Simulation summary

Mg3Sc3Pt2 in #189 was studied in PBEsol, where its elastic stiffness coefficient c44 equals 30.22 GPa, its VRH Poisson's ratio equals 0.353, its longitudinal wave velocity of the polycrystalline aggregate equals 4.399 km s⁻¹, its polycrystalline transverse sound velocity equals 2.096 km s⁻¹ and its θD from elastic constants equals 258.7 K.
Within LDA, Sn2Mn2S3Te in #6 is found to have a formation energy per atom of -0.30 eV/atom.
Within r2SCAN+D3(BJ)-ATM, Mg5S4Te in #119 ((001) plane strained biaxially by +1%) (remark: without LO-TO splitting) is found to have a highest phonon wavenumber at q = 0 (without LO–TO splitting) of 387 cm⁻¹.
Within GW (G0W0@r2SCAN), InGa2BN4 in #160 is found to have a theoretical energy band gap of 2.05 eV.
RbAlBrCl5 in #1 was studied in r2SCAN+D3(BJ)-ATM, where its mean electronic dielectric constant ε∞ equals 2.426 and its directionally averaged long-wavelength refractive index equals 1.558.
BiSbIn2O6 in Pmn21 (+2% uniaxial strain along [001], other dimensions held) was studied in r2SCAN, where its average distance from each atom to its closest neighbor equals 2.115 Å, its shortest bond length from Bi to its first coordination sphere equals 2.156 Å and its longest Bi–X distance (X = first-shell neighbor) equals 2.222 Å.
CdSbO2F in #11 was studied in LDA (remark: doubtful: it includes the strain energy of another functional's geometry), where its formation energy per atom equals -1.76 eV/atom.
Within HSE06, Nb2ZnGa5 in Cmmm (on the lattice of Hf2ZnGa5) is found to have a theoretical energy band gap of 0.00 eV.
Within PBEsol, wurtzite AlN (under +3.38% shear between [0001] and [11-20]) is found to have an E_strain of 4.158 meV/atom and a shear stress σs of 3.766 GPa.
Ga2GeTe in #122 ((001) plane strained biaxially by +3%) was studied in r2SCAN, where its volume per atom equals 27.4 Å^3/atom.
Within mBEEF, HfTiMn4 in F-43m (remark: doubtful) is found to have a formation energy per atom of 0.01 eV/atom.
MgS in #12 was studied in AFQMC, where its cohesive energy per atom equals 3.849 eV/atom. Measurements on MgS (Fm-3m) find a cohesive energy of 739 kJ/mol (heats of formation).